Calculated properties

DFT (PBEsol) run on clean Si(111)-2×2 with adatoms, band of the symmetric C-H stretch of CH3 bonded to Si (one mode per cell) at the reacting site after the step SiH3CH3(g) → SiH2CH3* + H* (at an adatom and the nearest rest atom (bare Si and bare Si)), 1.5 nm² surface cell (remark: not checked against measurements; the product may have lower forms) finished: out-of-plane IR intensity per cell = 2.6 km/mol
rev-vdW-DF2 run on amorphous SiO₂ slab bearing 4.1 OH per square nanometer of surface, band of the twist of CH2 bonded to C and N (mixed with the rock of CH3 bonded to C; 3 modes per cell) at the reacting site before the step O-H* + O-Hf(NEtMe)3* → (O)2Hf(NEtMe)2* + HNEtMe (earlier: Hf(NEtMe)4 binds at O-H and loses NEtMe as HNEtMe), 1.5 nm² surface cell (remark: not checked against measurements; one small patch, and a learned potential made the glass) finished: out-of-plane IR intensity per cell = 1.0 km/mol